Task: estimate the r²SCAN result for the (110) facet of La₄SbSe₂S (space group #74) (film 12.2 angstroms in thickness).
Answer: work function 2.58 eV

Task: estimate the HSE result for the (101̄0) facet of La₃Bi₂Se (space group #164) (film 15.7 angstroms in thickness).
Answer: work function 3.01 eV

Q: What does r2SCAN+D3(BJ) give for Sn-site Bi (BiSn) (next to 4 S and 2 Te) in a sheet of ordered SnS₁.₅Te₀.₅ (1 out of 12)?
A: The work function is 6.05 eV.

Task: estimate the GGA-PBEsol result for a (10-10) film of Cu7Zn2 (about 12 Å thick).
Answer: work function 4.79 eV

Q: What does LDA give for a (10-11) film of Ti4Mo3 (about 11 Å thick ({433} on the underlying cubic axes), with Hf for the outermost Ti)?
A: The work function is 2.84 eV.

Task: estimate the HSEsol result for a (110) thin film of LaY₄Au₅ (t ≈ 10 Å, outermost Au atoms replaced with Cu).
Answer: work function 3.10 eV

Q: What does r2SCAN+D3(BJ)-ATM give for the (001) facet of Ag₂ClF₂ (space group #70) (film 9.5 angstroms in thickness)?
A: The work function is 6.52 eV.

Task: estimate the HISS result for a (110) film of V3W6Cr2 (about 8 Å thick (on the ordered crystal's own axes)).
Answer: work function 4.84 eV